Computed values

Task: estimate the r²SCAN result for the (10-14) MgAgF3 surface (space group #167) (top layer F, then AgMgF).
Answer: γ_surf 0.71 J m-2

Q: What does r²SCAN give for the (10-10) Al3Ir surface (space group #194) (top layer half a plane of Al, then IrAl2)?
A: The γ_surf is 1.27 J m-2.

Task: estimate the r²SCAN result for the (010) Au5SrBa5 surface (space group #12) (top layer Au5SrBa5, then Au5SrBa5).
Answer: γ_surf 0.37 J m-2

Task: estimate the r²SCAN result for the (001) triclinic silver dimolybdate surface (top layer Ag, then O).
Answer: γ_surf 0.39 J m-2

Task: estimate the r²SCAN result for the (100) SrLi2GeS4 surface (space group #121) (top layer 2 S, then Li2SrGe).
Answer: γ_surf 0.50 J m-2

Q: What does r²SCAN give for the (110) surface of Sr3CaFe4O12 (space group Amm2) (ending in 4 O over Sr3CaFe4O4)?
A: The γ_surf is 0.97 J m-2.

Q: What does r²SCAN give for the (10-11) In2AuPd surface (space group #164) (top layer half a plane of Pd, then In)?
A: The γ_surf is 0.92 J m-2.

Q: What does r²SCAN give for the (001) surface of CsUO2(SeO3)Cl (space group P21/c) (ending in O over Cs)?
A: The γ_surf is 0.12 J m-2.

Task: estimate the r²SCAN+U+rVV10 result for the (01-1) C4H20MnN4O18V6 surface (space group #2) (top layer H (out of O2H2), then half a plane of H, COH (out of C2OH2), half a plane of H, 2 N, CH (out of C2OH2), half a plane of H, VO2, H, O2H (out of O2H2) and O).
Answer: γ_surf 0.34 J m-2

Q: What does r²SCAN give for the (10-10) surface of LaAl12O19 (space group P63mc) (ending in La (out of LaAl6O2) over O, half a plane of O, Al6O2 (out of LaAl6O2) and 2 O)?
A: The γ_surf is 1.06 J m-2.

Task: estimate the r²SCAN result for the (010) surface of Cu2V2O7 (space group Fdd2) (ending in O over CuO).
Answer: γ_surf 0.52 J m-2

Q: What does r²SCAN give for the (110) C15 Ir2Y surface (top layer half a plane of Ir, then YIr)?
A: The γ_surf is 2.20 J m-2.

Task: estimate the r²SCAN+rVV10 result for the (11-1) surface of Cs2GeSe4 (space group C2/m) (ending in Cs over Se).
Answer: γ_surf 0.20 J m-2

Task: estimate the r²SCAN+U+rVV10 result for the (0001) surface of molysite (FeCl3) (space group R-3) (ending in 3 Cl over 2 Fe).
Answer: γ_surf 0.11 J m-2

Q: What does r²SCAN give for the (101) YB surface (space group #62) (top layer 2 Y, then Y)?
A: The γ_surf is 1.15 J m-2.

Task: estimate the r²SCAN result for the (103) Al2CuAgS4 surface (space group #121) (top layer half a plane of Ag, then S).
Answer: γ_surf 0.57 J m-2

Task: estimate the r²SCAN result for the (10-1) surface of Bi5Nb2O12 (space group C2/m) (ending in O over O and Bi).
Answer: γ_surf 0.21 J m-2

Q: What does r²SCAN give for the (110) surface of rhodium dioxide (RhO2) (space group #136) (top layer O, then Rh2O2)?
A: The γ_surf is 1.48 J m-2.

Task: estimate the r²SCAN result for the (100) Pd5B2 surface (space group #15) (top layer Pd, then B).
Answer: γ_surf 1.65 J m-2

Task: estimate the r²SCAN result for the (112) surface of SnF4 (space group I41/amd) (ending in F over F and Sn).
Answer: γ_surf 0.19 J m-2

Task: estimate the r²SCAN result for the (111) In3La surface (space group #221) (top layer In3La, then In3La).
Answer: γ_surf 0.74 J m-2

Task: estimate the r²SCAN result for the (010) α-bismuth tantalate surface (top layer half a plane of Bi, then O).
Answer: γ_surf 0.74 J m-2

Task: estimate the r²SCAN result for the (11-1) surface of Gd2Re3B6 (space group C2/c) (ending in B over Gd).
Answer: γ_surf 2.07 J m-2

Task: estimate the r²SCAN+U result for the (110) pyrochlore In2Mn2O7 surface (top layer half a plane of MnIn, then 2 O).
Answer: γ_surf 2.10 J m-2

Q: What does r²SCAN give for the (100) Pd2Mn surface (space group #62) (top layer MnPd, then Pd)?
A: The γ_surf is 1.84 J m-2.

Q: What does r²SCAN+rVV10 give for the (11-1) Rb2GeS3 surface (space group #12) (top layer Rb, then S)?
A: The γ_surf is 0.24 J m-2.

Q: What does r²SCAN+rVV10 give for the (001) surface of La6P3SeS2 (space group C2/m) (ending in half a plane of P over La and S)?
A: The γ_surf is 1.45 J m-2.

Q: What does r²SCAN give for the (100) surface of BaPd2P2 (space group P4/mmm) (ending in half a plane of PdP2 over BaPd)?
A: The γ_surf is 1.00 J m-2.

Task: estimate the r²SCAN result for the (210) surface of La2InGe2 (space group P4/mbm) (ending in half a plane of In over Ge).
Answer: γ_surf 0.82 J m-2

Task: estimate the r²SCAN result for the (100) tetragonal calcium titanate perovskite surface (top layer O, then CaTiO).
Answer: γ_surf 1.12 J m-2

Q: What does r²SCAN give for the (100) surface of La2W2Si2C (space group C2/m) (ending in half a plane of C over La)?
A: The γ_surf is 1.87 J m-2.

Q: What does r²SCAN+rVV10 give for the (10-10) surface of rubidium magnesium chloride (RbMgCl3) (space group #194) (top layer half a plane of Rb2Cl2, then 2 Cl)?
A: The γ_surf is 0.30 J m-2.